{"compound": "amorphous GeSe", "system": "reaction Ge-Ge + H2O → Ge-OH + H-Ge of one molecule with one Ge-Ge bond, at one 2.5 Å bond picked as typical, with the attacked Ge bonded to 2 Se and 2 Ge, and the leaving Ge to 2 Se and 2 Ge at angles of 92°, 99° and 144° to the bond, in the product", "method": "r²SCAN+rVV10", "remark": "a learned potential made the glass", "Bader charge of the attacked Ge [e]": 1.03, "Bader charge of the leaving Ge [e]": 0.92, "Bader charge of the molecule's O [e]": -1.27, "Bader charge of the transferred H [e]": -0.30}